Computed values

With r²SCAN, we obtain for the Σ41 (540)[001] symmetric tilt grain boundary in fcc Ir (remark: this method missed its lab check) a grain boundary energy of 1.605 J/m² and an excess volume per area of 0.30 Å. With DFT-LDA, we obtain for Hf0.5Zr0.5O2:Lu (Pca2₁, 6.25% cation-site substitution, 1.56% of O sites vacant for charge balance) (biaxially strained (-2%) (001) film, one Hf15Zr15Lu2O63 special quasi-random supercell, monodomain state, direction 1 the long axis and direction 3 the polar axis, with P measured from fluorite) (remark: not checked against measurements) a piezoelectric constant d33,f of a clamped film (along its normal) of -2.23 pm/V. Calculations on the etch step (*N)SiF3 + FNO(g) → *N(NO) + SiF4(g) (FNO breaking the last Si-N back bond; once the site has reacted with 2 HF) on amorphous Si3N4 with 4.3 F and 4.3 NH per nm² (at the Si that starts bonded to F at 1.57, F at 1.58, F at 1.58 and N at 1.67 Å, whose 1.67 Å bond breaks, 1.16 nm² cell) with r²SCAN+rVV10 (remark: its edge-sharing tetrahedra may be unusually reactive; one patch of a glass that a learned potential made; one site of one small amorphous model; the surface is metastable, as it has a lower form) yield a length of the new N-N bond in the product of 1.37 Å. With RPBE on rescaled PBEsol geometries, we obtain for a free-standing 1.2 nm thick (110) film of cubic cobalt aluminide (Pm-3m) (6 atomic planes, ordered array of 8.9 H adatoms per nm² on the upper surface) (remark: not checked against measurements) an adsorption energy per H atom (against ½ H2, negative if bound, without zero-point energy) of -0.52 eV.